With G0W0 from r²SCAN, we obtain for Bi2GeSe4 (R3m, no. 160) a calculated direct–fundamental quasiparticle gap difference (G₀W₀, electron–hole interaction neglected) of 0.02 eV.
With G0W0 from r²SCAN, we obtain for KLuO2 (R-3m, no. 166) a calculated direct–fundamental quasiparticle gap difference (G₀W₀, electron–hole interaction neglected) of 0.00 eV.